Computed values

At the MACE-MPA-0 (machine-learned potential) level, VNbN2 (P321) shows a Voigt–Reuss–Hill shear modulus of 79.45 GPa, a Young's modulus (Voigt–Reuss–Hill average) of 217.4 GPa, an elastic stiffness constant C11 of 381.0 GPa, an elastic stiffness constant C12 of 251.1 GPa, an elastic stiffness constant C13 of 182.4 GPa and an elastic stiffness constant C33 of 483.0 GPa.
At the rigid-ion Morse (force field) level, MgNiCr4O8 (F-43m) shows a Voigt–Reuss–Hill shear modulus of 73.38 GPa, a Young's modulus (Voigt–Reuss–Hill average) of 194.9 GPa, an elastic stiffness constant C11 of 256.7 GPa, an elastic stiffness constant C12 of 154.3 GPa, an elastic stiffness constant C44 of 93.42 GPa and a ν (Hill average) of 0.328.
At the r²SCAN level, GeSi (P21, #4) shows a Voigt–Reuss–Hill shear modulus of 62.38 GPa, a Young's modulus (Voigt–Reuss–Hill average) of 146.2 GPa, a ν (Hill average) of 0.172, a calculated Vickers hardness (empirical relation) of 9.419 GPa and a longitudinal wave velocity of the polycrystalline aggregate of 6.061 km/s.
According to WC, the calcium magnesium antimonide CaMg2Sb2 (P-3m1, #164) has a Voigt–Reuss–Hill shear modulus of 27.86 GPa, a Young's modulus (Voigt–Reuss–Hill average) of 68.48 GPa, an elastic stiffness constant C11 of 82.81 GPa, an elastic stiffness constant C12 of 28.59 GPa and an elastic stiffness constant C13 of 22.65 GPa.
According to DFT-LDA, scandium(III) iodide (ScI3) (P-31m, #162) has a Voigt–Reuss–Hill shear modulus of 9.57 GPa, a Young's modulus (Voigt–Reuss–Hill average) of 23.70 GPa, an elastic stiffness constant C11 of 39.21 GPa, an elastic stiffness constant C12 of 10.46 GPa and an elastic stiffness constant C13 of 4.40 GPa.
According to PET-OMAD-S (machine-learned potential), B20 ruthenium monosilicide has a Voigt–Reuss–Hill shear modulus of 90.73 GPa, a Young's modulus (Voigt–Reuss–Hill average) of 237.0 GPa, an elastic stiffness constant C11 of 284.9 GPa, an elastic stiffness constant C12 of 162.7 GPa, an elastic stiffness constant C44 of 118.3 GPa and a ν (Hill average) of 0.306.
According to PET-OMAD-S (machine-learned potential), AsCd2Cl (R3m, #160) has a Voigt–Reuss–Hill shear modulus of 8.23 GPa, a Young's modulus (Voigt–Reuss–Hill average) of 22.59 GPa, an elastic stiffness constant C11 of 67.50 GPa, an elastic stiffness constant C12 of 46.51 GPa, an elastic stiffness constant C13 of 13.61 GPa and an elastic stiffness constant C33 of 27.89 GPa.
At the MACE-MPA-0 (machine-learned potential) level, Be5CdO6 (Cm) shows a Voigt–Reuss–Hill shear modulus of 46.19 GPa and a Young's modulus (Voigt–Reuss–Hill average) of 122.4 GPa.